amorphous In-Ga-Zn oxide (In:Ga:Zn = 2:3:1), O atom (bonded to 2 In and 1 Ga; 3.74 Å from the defect) at an O vacancy (charge 0; the missing O was bonded to 1 In and 2 Ga; nearest metals Ga at 1.6 Å, In at 1.7 Å, Ga at 2.8 Å, Ga at 3.2 Å and Ga at 3.6 Å) / HSE06 on r2SCAN geometries (remark: such values missed their lab check; a learned potential made the glass; includes a lasting rearrangement of the glass) / ¹⁷O quadrupole coupling constant (C_Q) 5.64 MHz
non-crystalline In-Ga oxide of metal composition In:Ga = 1:2, O atom (bonded to 1 In and 2 Ga; 3.10 Å from the defect) at interstitial H (charge -1; as a hydroxyl; nearest metals Ga at 2.5 Å, In at 2.7 Å, Ga at 2.8 Å, Ga at 3.0 Å and In at 3.1 Å) / LAK on r2SCAN geometries (remark: such values missed their lab check; a learned potential made the glass; metals trap two of the electrons, and in HSE06 such forms are almost never as stable as charge +1) / ¹⁷O quadrupole coupling constant (C_Q) 4.19 MHz
amorphous 2:1:2 indium-gallium-zinc oxide, O atom (bonded to 1 In and 2 Zn; 3.03 Å from the defect) at an O vacancy holding two H (charge 0; as two H on metals; the missing O was bonded to 2 In and 1 Zn; nearest metals Zn at 2.0 Å, In at 2.1 Å, Zn at 2.9 Å, In at 3.1 Å and Zn at 3.4 Å) / HSE06 on r2SCAN geometries (remark: such values missed their lab check; a learned potential made the glass; includes a lasting rearrangement of the glass) / ¹⁷O quadrupole coupling constant (C_Q) 5.61 MHz
amorphous 3:2:1 indium-gallium-zinc oxide, O atom (bonded to 2 In and 2 Ga; 2.71 Å from the defect) at an O vacancy holding two H (charge 0; as two H on metals; the missing O was bonded to 2 In, 1 Ga and 1 Zn; nearest metals Zn at 1.7 Å, Ga at 2.0 Å, In at 2.8 Å, In at 2.8 Å and In at 3.2 Å) / r2SCAN (remark: such values missed their lab check; a learned potential made the glass; includes a lasting rearrangement of the glass) / ¹⁷O quadrupole coupling constant (C_Q) 3.97 MHz / asymmetry η_Q of the quadrupole coupling tensor 0.64
non-crystalline In-Zn oxide of metal composition In:Zn = 1:1, O atom (bonded to 1 In and 3 Zn; 3.20 Å from the defect) at an O vacancy with one H 3.4 Å away (charge -1; as H on metal; the missing O was bonded to 3 In and 1 Zn; the metals nearest to the vacant site are Zn at 1.6 Å, In at 1.9 Å, In at 1.9 Å, In at 2.8 Å and In at 3.4 Å) / HSE06 on r2SCAN geometries (remark: such values missed their lab check; a learned potential made the glass; it may ionize in a larger cell; metals trap two of the electrons, and in HSE06 such forms are almost never as stable as charge +1) / ¹⁷O quadrupole coupling constant (C_Q) 2.80 MHz
non-crystalline In-Ga oxide of metal composition In:Ga = 1:5, O atom (bonded to 1 In and 2 Ga at 1.80 to 2.16 Å), defect-free, quenched sample 5 / r2SCAN with semicore states (remark: such values missed their lab check; a learned potential made the glass) / ¹⁷O quadrupole coupling constant (C_Q) 5.03 MHz
amorphous 1:3:6 indium-gallium-zinc oxide, O atom (bonded to 3 Zn; 3.17 Å from the defect) at interstitial H (charge +1; as a hydroxyl; nearest metals Ga at 2.5 Å, Zn at 2.6 Å, In at 3.0 Å, Zn at 3.0 Å and Zn at 3.1 Å) / HSE06 on r2SCAN geometries (remark: such values missed their lab check; a learned potential made the glass; the sign means little, as η is near 1) / ¹⁷O quadrupole coupling constant (C_Q) 2.08 MHz
non-crystalline In-Zn oxide of metal composition In:Zn = 1:5, O atom (bonded to 1 In and 3 Zn; 3.53 Å from the defect) at an O vacancy (charge 0; the missing O was bonded to 1 In and 3 Zn; nearest metals Zn at 1.6 Å, Zn at 2.1 Å, Zn at 2.3 Å, In at 2.6 Å and Zn at 3.3 Å) / HSE06 on r2SCAN geometries (remark: such values missed their lab check; a learned potential made the glass) / ¹⁷O quadrupole coupling constant (C_Q) -2.21 MHz
non-crystalline Ga-Zn oxide of metal composition Ga:Zn = 2:1, O atom (bonded to 3 Ga; 4.00 Å from the defect) at interstitial H (charge -1; as a hydroxyl; nearest metals Ga at 2.4 Å, Ga at 2.4 Å, Ga at 2.7 Å, Zn at 2.8 Å and Ga at 3.1 Å) / r2SCAN (remark: such values missed their lab check; a learned potential made the glass; metals trap two of the electrons; includes a lasting rearrangement of the glass) / ¹⁷O quadrupole coupling constant (C_Q) 5.85 MHz / asymmetry η_Q of the quadrupole coupling tensor 0.37
amorphous 3:1:1 indium-gallium-zinc oxide, O atom (bonded to 2 In and 2 Zn; 3.10 Å from the defect) at an O vacancy holding two H (charge 0; as two H on metals; the missing O was bonded to 3 In and 1 Zn; nearest metals In at 2.1 Å, In at 2.1 Å, Zn at 2.3 Å, In at 2.5 Å and Zn at 2.9 Å) / HSE06 on r2SCAN geometries (remark: such values missed their lab check; a learned potential made the glass) / ¹⁷O quadrupole coupling constant (C_Q) -2.53 MHz
non-crystalline Ga-Zn oxide of metal composition Ga:Zn = 1:5, O atom (bonded to 1 Ga and 3 Zn; 3.39 Å from the defect) at interstitial H (charge -1; as a hydroxyl; nearest metals Ga at 2.3 Å, Zn at 2.6 Å, Zn at 2.7 Å, Ga at 2.7 Å and Ga at 3.4 Å) / HSE06 on r2SCAN geometries (remark: such values missed their lab check; a learned potential made the glass; metals trap two of the electrons, and in HSE06 such forms are almost never as stable as charge +1) / ¹⁷O quadrupole coupling constant (C_Q) 1.94 MHz
amorphous 1:4:1 indium-gallium-zinc oxide, O atom (bonded to 3 Ga and 1 Zn; 3.63 Å from the defect) at an O vacancy (charge +2; the missing O was bonded to 1 In and 3 Ga; nearest metals Ga at 2.1 Å, Ga at 2.2 Å, Ga at 2.3 Å, In at 2.5 Å and Ga at 3.1 Å) / LAK on r2SCAN geometries (remark: such values missed their lab check; a learned potential made the glass; includes a lasting rearrangement of the glass) / ¹⁷O quadrupole coupling constant (C_Q) 3.53 MHz
non-crystalline In-Ga oxide of metal composition In:Ga = 2:1, O atom (bonded to 4 In; 2.71 Å from the defect) at interstitial H (charge -1; as a hydroxyl; nearest metals In at 2.1 Å, In at 2.4 Å, In at 2.4 Å, In at 2.7 Å and In at 2.8 Å) / HSE06 on r2SCAN geometries (remark: such values missed their lab check; a learned potential made the glass; the structure isn't a minimum in HSE06; it may ionize in a larger cell; metals trap two of the electrons, and in HSE06 such forms are almost never as stable as charge +1) / ¹⁷O quadrupole coupling constant (C_Q) 2.65 MHz
non-crystalline In-Zn oxide of metal composition In:Zn = 1:3, O atom (bonded to 2 In and 2 Zn; to 3 In and 1 Zn without the defect; 3.40 Å from the defect) at an O vacancy (charge +2; the missing O was bonded to 2 In and 2 Zn; nearest metals Zn at 2.1 Å, Zn at 2.5 Å, In at 2.5 Å, Zn at 2.9 Å and In at 2.9 Å) / HSE06 on r2SCAN geometries (remark: such values missed their lab check; a learned potential made the glass; includes a lasting rearrangement of the glass) / ¹⁷O quadrupole coupling constant (C_Q) 2.84 MHz
non-crystalline Ga-Zn oxide of metal composition Ga:Zn = 1:2, O atom (bonded to 1 Ga and 3 Zn; 3.93 Å from the defect) at interstitial H (charge -1; as H on metal; nearest metals Zn at 1.6 Å, Zn at 1.6 Å, Ga at 3.0 Å, Zn at 3.5 Å and Zn at 3.6 Å) / LAK on r2SCAN geometries (remark: such values missed their lab check; a learned potential made the glass; usually not the lowest form at this charge; includes a lasting rearrangement of the glass) / ¹⁷O quadrupole coupling constant (C_Q) -1.61 MHz
amorphous phase of InGaZnO4 (3 K/ps quench), O atom (bonded to 1 In, 1 Ga and 2 Zn at 1.92 to 2.23 Å), defect-free, quenched sample 6 / LAK on r2SCAN geometries (remark: such values missed their lab check; a learned potential made the glass) / ¹⁷O quadrupole coupling constant (C_Q) 2.81 MHz